At the r²SCAN level, a neutral missing Nb atom in YNb3O6 (P6_322) (μ_Nb at the Nb-rich limit) shows a defect formation energy of 3.73 eV.

At the r2SCAN+rVV10 level, Pb2AcBr2F5(0001) surface (P6_3/mmc) shows an ionization energy of 7.23 eV.

According to BEEF-vdW, on RPBE's structures, Ni6Ag3Zn2In13(0001) surface (P3m1) (slab: large) (remark: relaxed again to a volume 8% larger than its try's) has an adsorption energy of C by BEEF-vdW of 4.11 eV, an adsorption energy of CH3 by BEEF-vdW of 0.83 eV and an adsorption energy of C less that of CH3 by BEEF-vdW of 3.28 eV.

At the r²SCAN level, Rh3SbTe2(010) surface (Cmcm) shows an adsorption energy of whole H2 in r2SCAN of -0.13 eV.

At the r2SCAN+U level, Ca7BeMn8Te8O48 (P1) shows a volume of 12.3 Å³/atom.

According to r²SCAN, Mg3Cr2F12 (P-42_1m) has a volume of 11.3 Å³/atom.

According to r²SCAN, Ca23PtSb8(BO3)8(10-12) surface (P-6m2) (remark: may be polar) has a surface energy of 0.90 J/m2.

According to an optimally tuned hybrid with spin-orbit coupling, In8SeS5Cl6 (Cm) has a calculated band gap of 3.05 eV.

At the r2SCANh level, Bi8Ga15IrO36 (P2) shows a volume of 13.0 Å³/atom.

According to r²SCAN, a neutral Cd vacancy in Mg12Cd4Se15 (I-43m) (Cd-rich) has a defect formation energy of 1.65 eV.

According to r²SCAN, Ni5AlGe (P4/mmm) (remark: the magnetic order is undecided) has a largest atomic moment of 0.22 μB, a magnetisation of 0.00 T, a size of the spin polarisation at Fermi level of 0.00 % and a lead of parallel spins over the best other order of -1 meV per magnetic atom.

According to r²SCAN, Zr3C2As2 (P-3m1) has a density of 6.51 g/cm³, an energy above competing phases of 241 meV/atom, a cohesive energy of 6.24 eV/atom and a states at Fermi level of 0.40 per eV per atom.

At the r2SCAN+rVV10 level, LuYO3 (P6_3/mmc) shows a volume of 14.5 Å³/atom.

At the HSEsol level, Mg27Cd8SnTe36 (P-4m2) shows a volume of 33.5 Å³/atom.

At the r²SCAN level, Ca6SnTe7F42 (R3) shows a density of 3.33 g/cm³, an energy above competing phases of 101 meV/atom and a cohesive energy of 4.03 eV/atom.

At the r²SCAN level, MgHfS3 (C2/m) shows a net moment of 0.00 μB/atom.

According to r2SCAN+rVV10, SrIn2S4 (I422) has a shear modulus of 21 GPa and a Young's modulus of 54 GPa.

According to r²SCAN, CsSc8ThGe2N6 (Pmmn) has a density of 5.13 g/cm³, an energy above competing phases of 123 meV/atom, a cohesive energy of 5.76 eV/atom and a states at Fermi level of 0.30 per eV per atom.

According to r2SCAN+rVV10, Ba6Ti4O13(O2) (P4/nmm) has a volume of 14.1 Å³/atom.

According to HSE06, β-GaS (P63/mmc) has a calculated band gap of 2.33 eV. When GaS (P63/mmc) is measured, the band gap is 2.4 eV (approximate).

At the r²SCAN level, a neutral missing O atom in Ag4Ru4O13 (F-43m) (μ_O at the O-rich limit) shows a defect formation energy of -0.65 eV.

At the r²SCAN level, skutterudite Co2Ge3S3 (R-3) shows an energy of formation of -0.42 eV/atom.

At the r²SCAN level, Mn2FeN3 (Cmcm) shows a volume of 10.5 Å³/atom.

According to r2SCAN+rVV10, Sc5Zr3N8 (R-3m) has a volume of 11.6 Å³/atom.

According to r2SCAN+U, a neutral missing Li atom in LiMg2NiO4 (C2/m) has a change of the net moment by a vacancy of -3 μB.

According to PBEsol, LaNi2Ir3 (P6/mmm) has a shear modulus of 95 GPa and a Young's modulus of 250 GPa.

At the RPBE level, Nb3Rh11Cu4(010) surface (Cmmm) (remark: on (010), next to Cu) shows a barrier to splitting gaseous CO2 in RPBE of 1.55 eV, a transition-state energy for splitting CO2 in RPBE of 1.55 eV and an energy of CO2's fragments side by side in RPBE of 1.05 eV.

At the HSE06 level, BeGa2GeAs4 (I-42m) shows a calculated least direct gap of 1.67 eV and a calculated band gap with spin-orbit coupling of 1.23 eV.

According to band alignment in G0W0 (on r2SCAN's bands), ordered Na0.75Li0.25PtAsS2(001) surface (P1) (against: InP) has an ionisation energy by G0W0 of 5.70 eV, an electron affinity by G0W0 of 3.11 eV, a barrier for electrons from InP by G0W0 at the most stable face of 1.43 eV, a barrier for holes from InP by G0W0 at the most stable face of -0.29 eV and a limiting barrier from InP by G0W0 of -0.29 eV.

According to a learned potential, on a structure that the potential relaxed and DFT didn't, Re12Zn5B (P31m) has a volume by a learned potential, on a structure that it relaxed and DFT didn't of 14.39 Å³ per atom, a formation energy by a learned potential, on a structure that it relaxed and DFT didn't of 0.101 eV per atom and an energy above rivals by a learned potential, on a structure that it relaxed and DFT didn't of 163 meV per atom.

According to r²SCAN, LuBi3O6(11-20) surface (R-3) has a surface energy of 0.25 J/m2.

At the r²SCAN level, an interstitial H atom in Sc16Ni3Pd5 (R3m) shows a binding energy of one added H atom of 1.03 eV, a volume that one added H atom takes up of -0.7 Å³ and a change of the cell's net moment with one H atom added of 0.00 μB.